{"compound": "Ba2HgAsP", "space_group": "Cmc21", "method": "MS1", "remark": "doubtful: it includes the strain energy of another functional's geometry", "ΔEf [eV/atom]": -1.0}
{"compound": "Sc6Sn2N", "space_group": "Fm-3m", "system": "(111) surface, 5.1 Å film", "method": "LDA", "calculated energy band gap [eV]": 0.0}
{"compound": "VMo4GeSi2", "space_group": "I4/mcm", "system": "(101) surface, 8.6 Å film", "method": "PBEsol", "electronic density of states near the Fermi level (within about 0.2 eV) [states/eV per atom]": 0.785}
{"compound": "monoclinic Ag2B2SSe3", "space_group": "C2", "method": "RS-DDH", "calculated widest band gap in the vicinity of the Fermi level [eV]": 2.463, "calculated E_LUMO − E_HOMO [eV]": 2.463}
{"compound": "rhombohedral ordered Mg0.5Hg0.5O", "space_group": "R-3m", "system": "Cu_Mg center, sublattice concentration 1/13", "method": "PBEsol+U+D3", "calculated widest band gap in the vicinity of the Fermi level [eV]": 1.019, "calculated E_LUMO − E_HOMO [eV]": 0.000}
{"compound": "monoclinic La6As2SbP3", "space_group": "C2/m", "method": "r2SCAN", "ρ [g/cm^3]": 5.586, "average nearest-neighbor distance [Å]": 3.044, "unit cell dimension a [Å]": 19.09, "b-axis lattice constant [Å]": 4.372, "lattice parameter c [Å]": 8.772, "interaxial angle β in the conventional cell [°]": 103.4}
{"compound": "monoclinic VSnPtS6", "space_group": "Cm", "method": "r2SCAN+D3(BJ)", "electronic density of states near the Fermi level (within about 0.2 eV) [states/eV per atom]": 0.220, "degree of spin polarisation around EF [%]": 67.48, "maximum local spin moment [μ_B]": 1.255}
{"compound": "monoclinic HfNbNiSi2", "space_group": "C2/m", "system": "(010) surface plane, 3.8-Å-thick slab", "method": "MACE-MPA-0 (machine-learned potential)", "E_surf [J/m²]": 2.2}
{"compound": "BaN6", "space_group": "P21/m", "system": "(010) surface, 10.8 Å film", "method": "r2SCAN", "E_surf [J/m²]": 0.3}
{"compound": "orthorhombic Ru15Rh", "space_group": "Amm2", "system": "Rh_Ru^{0} center (site 11 of 11), 48 atoms per supercell", "method": "optB88-vdW", "electronic density of states near the Fermi level (within about 0.4 eV) [states/eV per atom]": 0.848}
{"compound": "monoclinic AlIn4P2Sb3", "space_group": "Cm", "method": "HSE06", "remark": "doubtful: it includes the strain energy of another functional's geometry", "energy of mixing ΔE_mix (reference states: In5P2Sb3 and Al5P2Sb3, both in space group Imm2) [meV per atom]": 13.18}
{"compound": "InSb-IV", "space_group": "Cmcm", "system": "Ru_In center (site 1 of 2), sublattice concentration 1/12", "method": "PBEsol+DMFT", "long-time d-shell moment in the paramagnet (maximum over sites) [μ_B]": 0.117, "largest unscreened (instantaneous) d-shell local moment [μ_B]": 1.442}
{"compound": "tetragonal MnN", "space_group": "I4/mmm", "system": "Au_Mn center, sublattice concentration 1/16", "method": "MACE-MPA-0 (machine-learned potential)", "substitutional energy [eV]": 4.5}
{"compound": "orthorhombic MgZrNi2", "space_group": "Amm2", "system": "(010) surface plane, 8.4-Å-thick slab", "method": "HSE06", "WF [eV]": 3.7}
{"compound": "tetragonal CoPd3", "space_group": "I4/mmm", "system": "(100) surface plane, 5.7-Å-thick slab", "method": "PBEsol", "E_surf [J/m²]": 2.1}
{"compound": "orthorhombic LaFeSi2", "space_group": "Cmcm", "system": "(001) surface plane, 6.0-Å-thick slab", "method": "HSE06", "calculated energy band gap [eV]": 0.0}
{"compound": "monoclinic Mn2Fe", "space_group": "C2/c", "system": "(001) surface plane, 7.8-Å-thick slab", "method": "MACE-MPA-0 (machine-learned potential)", "E_surf [J/m²]": 2.7}
{"compound": "Pb7S4Se3", "space_group": "Cm", "system": "Au substituting for Pb (site 7 of 7), 1 in 21", "method": "r2SCAN", "substitutional energy [eV]": 2.2}
{"compound": "Cd2GeSe4", "space_group": "I-42m", "system": "(101) surface, 10.5 Å film", "method": "HSE06", "electron affinity χ [eV]": 3.9}
{"compound": "MgBrAt", "space_group": "C2/m", "system": "sheet, 2 layers", "method": "r2SCAN+D4+SOC", "me* [m_0]": 0.25}
{"compound": "monoclinic Ca5N2S2", "space_group": "C2/m", "method": "HSE06", "calculated energy band gap [eV]": 2.4}
{"compound": "orthorhombic Sc6Ag5Sn", "space_group": "Immm", "method": "MACE-MPA-0 (machine-learned potential)", "remark": "without LO-TO splitting", "maximum zone-center phonon frequency (no LO-TO splitting) [cm-1]": 190}
{"compound": "monoclinic Ta5Cu", "space_group": "C2/m", "system": "(110) surface plane, 9.6-Å-thick slab", "method": "r2SCAN+SOC", "remark": "doubtful: it includes the strain energy of another functional's geometry", "E_surf [J/m²]": 2.9}
{"compound": "cubic ZrIrNiAl", "space_group": "F-43m", "system": "(110) surface plane, 8.8-Å-thick slab", "method": "BEEF-vdW", "WF [eV]": 4.2}